{"compound": "Sr2CuSi", "space_group": "R3m", "method": "GGA-PBEsol", "DOS near EF (about ±0.4 eV) [states/eV per atom]": 0.684}
{"compound": "B8 barium monoxide(10-10) surface", "system": "thickness t = 6.5 Å", "method": "HISS", "theoretical minimum vertical band gap [eV]": 2.393, "measured": "bulk BaO (NaCl type, Fm-3m): smallest direct gap = 3.98 eV (single crystal, 2 K, direct gap at X point)"}
{"compound": "tetragonal Mg2ScCu(100) surface", "space_group": "I4/mmm", "system": "thickness t = 8.9 Å", "method": "r²SCAN", "DOS near EF (about ±0.2 eV) [states/eV per atom]": 0.730}
{"compound": "orthorhombic CdSO4 (cadmium(II) sulfate)", "space_group": "Cmcm", "system": "N incorporated on the O sublattice (N(O)) (2-fold site), 1 of 24 replaced", "method": "PBE0", "theoretical widest band gap in the vicinity of the Fermi level [eV]": 3.695, "theoretical HOMO-LUMO gap [eV]": 3.695, "cell spin magnetic moment [μ_B]": 1, "largest single-site spin moment (m_max) [μ_B]": 0.579}
{"compound": "In3GaSe4", "space_group": "Cm", "system": "sheet, 1 layer", "method": "HISS+SOC", "remark": "doubtful", "ionisation energy [eV]": 6.63}
{"compound": "Ti5Ta3C4", "space_group": "R3m", "system": "neutral C vacancy (next to 2 Ta and 4 Ti), 24-atom cell, from the pure elements", "method": "r²SCAN", "energy of formation [eV]": 2.94}
{"compound": "ZnWO4", "space_group": "P2/c", "system": "La substituting for W, 1 in 4", "method": "GGA-PBEsol", "cell spin magnetic moment [μ_B]": 3, "largest single-site spin moment (m_max) [μ_B]": 0.657}
{"compound": "NbWB", "space_group": "Cmcm", "method": "GGA-PBEsol", "wavenumber of the lowest-lying optical phonon at the Brillouin zone centre (negative if imaginary) [cm⁻¹]": 149.2}
{"compound": "monoclinic Ga3N2P(100) surface", "space_group": "C2", "system": "thickness t = 15.2 Å", "method": "r²SCAN", "theoretical bandgap energy [eV]": 1.48}
{"compound": "monoclinic ordered K2PdTe1.5Se0.5", "space_group": "Cm", "method": "HSE", "mean separation ⟨d⟩ between selenium and its 2 closest neighbors [Å]": 2.540, "mean separation ⟨d⟩ between tellurium and its 2 closest neighbors [Å]": 2.638}
{"compound": "hexagonal CaCuAs", "space_group": "P-6m2", "method": "mBEEF", "DOS near EF (about ±0.2 eV) [states/eV per atom]": 0.231, "mean Fermi speed [10⁵ m/s]": 3.958}
{"compound": "monoclinic ordered Ga0.5Al0.5P0.5Sb0.5", "space_group": "Pm", "system": "neutral Sb-on-P antisite defect (Sb(P)) (site 3 of 3), 24-atom simulation cell", "method": "r²SCAN", "average nearest-neighbor outward relaxation at the defect site [Å]": 0.178, "maximum atomic displacement in the host lattice [Å]": 0.247}
{"compound": "tetragonal TiW7", "space_group": "P4/mmm", "system": "neutral Ti vacancy defect (Vac(Ti)), 32-atom simulation cell", "method": "r²SCAN", "average nearest-neighbor outward relaxation at the defect site [Å]": -0.045, "maximum atomic displacement in the host lattice [Å]": 0.045}
{"compound": "monoclinic HfCl2Br2", "space_group": "P2/c", "method": "HSE06+D3(BJ)", "theoretical widest band gap in the vicinity of the Fermi level [eV]": 4.485, "theoretical HOMO-LUMO gap [eV]": 4.485}
{"compound": "tetragonal RbKCdO2", "space_group": "I4mm", "method": "SevenNet-l3i5 (machine-learned potential)", "bulk elastic modulus [GPa]": 24}
{"compound": "cubic LaAuSn(110) surface", "space_group": "F-43m", "system": "thickness t = 7.3 Å", "method": "DFT-LDA", "vacuum work function [eV]": 3.96}
{"compound": "trigonal Cd5HgSeTe5", "space_group": "P3m1", "system": "neutral Cd vacancy defect (Vac(Cd)) (site 4 of 5), 36-atom simulation cell", "method": "HISS", "theoretical widest band gap in the vicinity of the Fermi level [eV]": 0.958, "theoretical HOMO-LUMO gap [eV]": 0.000}
{"compound": "Hf4ZrSTe9", "space_group": "Cm", "system": "sheet, 2 layers", "method": "r2SCAN+D3(BJ)", "DOS near EF (about ±0.2 eV) [states/eV per atom]": 0.149}
{"compound": "orthorhombic BiAlO3(001) surface", "space_group": "Pcca", "system": "thickness t = 9.8 Å", "method": "HSE", "mean nearest-neighbour distance [Å]": 1.835, "slab thickness between the outermost nuclei [Å]": 7.778, "minimum interatomic distance [Å]": 1.702}
{"compound": "FeAs4", "space_group": "C2/m", "method": "GGA-PBEsol", "enthalpy of formation [eV atom⁻¹]": -0.15}
{"compound": "tetragonal Sr2PdAg3Sb4", "space_group": "P-4m2", "method": "r2SCAN+SOC", "DOS near EF (about ±0.4 eV) [states/eV per atom]": 0.364}
{"compound": "monoclinic Sr3In4Ge2(010) surface", "space_group": "C2/m", "system": "thickness t = 4.6 Å", "method": "r²SCAN", "specific surface energy [J/m2]": 0.73}
{"compound": "chalcopyrite copper gallium selenide", "space_group": "I-42d", "system": "vanadium incorporated on the Ga sublattice, 1 of 8 replaced", "method": "SOGGA", "cell spin magnetic moment [μ_B]": 2, "largest single-site spin moment (m_max) [μ_B]": 1.900}
{"compound": "tetragonal ordered Ge0.5Si0.5O2(001) surface", "space_group": "P-421m", "system": "thickness t = 16.8 Å", "method": "MACE-MPA-0 (machine-learned potential)", "specific surface energy [J/m2]": 2.42}
{"compound": "tetragonal AgIn5(110) surface", "space_group": "P4/mmm", "system": "thickness t = 4.6 Å", "method": "SevenNet-l3i5 (machine-learned potential)", "specific surface energy [J/m2]": 0.37}
{"compound": "ZrS3 (zirconium trisulphide)", "system": "Cl incorporated on the S sublattice (Cl(S)) (3-fold site) in a sheet, Cl doping level: 16.7%", "method": "vdW-DF2", "remark": "doubtful: the k-mesh, or the interpolation on it, may be too coarse", "vacuum work function [eV]": 5.40}
{"compound": "monoclinic Co5Cu", "space_group": "Pm", "method": "r²SCAN", "volume per atom [Å3/atom]": 10.8}
{"compound": "tetragonal ScAg5", "space_group": "P4/mmm", "system": "Li incorporated on the Ag sublattice (Li(Ag)) (next to 9 Ag and 1 Sc), 1 of 20 replaced", "method": "HSE", "DOS near EF (about ±0.4 eV) [states/eV per atom]": 0.346}
{"compound": "α-quartz SiO2", "space_group": "P3221", "system": "Au substituting for Si, 8.33% Au", "method": "GGA-PBEsol", "cell spin magnetic moment [μ_B]": 1, "largest single-site spin moment (m_max) [μ_B]": 0.203}
{"compound": "monoclinic MgGeN2 (magnesium germanium nitride)", "space_group": "P21/c", "system": "(010) surface plane, thickness t = 9.8 Å", "method": "HSE", "specific surface energy [J/m2]": 1.53}
{"compound": "orthorhombic Nb4Mn3Fe", "space_group": "Pmmm", "system": "neutral Mn vacancy defect (Vac(Mn)) (site 1 of 2), 32-atom simulation cell", "method": "r²SCAN", "DOS near EF (about ±0.4 eV) [states/eV per atom]": 0.583, "electron spin polarization in an energy window around EF [%]": 22.08, "cell spin magnetic moment [μ_B]": 4.123, "largest single-site spin moment (m_max) [μ_B]": 1.867}
{"compound": "Li3MoO3F3", "space_group": "R3", "method": "HISS", "theoretical widest band gap in the vicinity of the Fermi level [eV]": 6.352, "theoretical HOMO-LUMO gap [eV]": 6.352}